Simulation summary

Formula  Space group  Functional  Remark  Mixing energy relative to Li2BiNbO6 and Ag2BiNbO6 in the R3 structure [meV atom⁻¹]
rhombohedral LiAgBiNbO6  R3  MACE-MPA-0 (machine-learned potential)  doubtful: the cell and its end members may not have kept one structure  12.30